Simulation summary

With DFT-HSE06, we obtain for a neutral Pd-on-Fe antisite in a sheet of FePd2O6 (36-atom cell) (remark: doubtful: the run may have ended in a false, metastable or unconverged electronic or spin state) an electron affinity χ of 6.36 eV.

With PET-OMat-S (machine-learned potential), we obtain for a Mg_In center in Yb2Pd2In (P4/mbm) (sublattice concentration 1/6) (remark: doubtful: it relaxed to a cell whose proportions differ from the given one's by over 8%) an energy of substitution of 0.34 eV.

Calculations on the (100) facet of ZrMoSi (Pnma) (t_film = 6.9 Å) with DFT-r2SCAN yield a work function Φ of 2.88 eV.

With DFT-PBEsol, we obtain for a Ge_Ni center in HfNi2Si2 (I4/mmm) (sublattice concentration 1/10) a density of states N(E) averaged over approximately EF ± 0.4 eV of 0.405 states/eV per atom.